Ga₂AlP₃ in Cm, Cm atomic arrangement with 44% mixed pairs by PET-OMAD-S (machine-learned potential) → configurational energy relative to the ordered Cm structure containing 39% unlike pairs 0.198 meV per atom
Ge₂SeTe in Cm, Cm atomic arrangement with 56% mixed pairs by DFT (LDA) (remark: doubtful: it includes the strain energy of another functional's geometry) → configurational energy relative to the ordered Cm structure containing 39% unlike pairs 0.192 meV per atom
InGaSb₂ in Cm, Cm atomic arrangement with 56% mixed pairs by PET-OMat-S (machine-learned potential) → configurational energy relative to the ordered Cm structure containing 39% unlike pairs -1.791 meV per atom
GaAl₂N₃ in Cm, Cm atomic arrangement with 44% mixed pairs by LAK (remark: doubtful: it includes the strain energy of another functional's geometry) → configurational energy relative to the ordered Cm structure containing 39% unlike pairs 1.097 meV per atom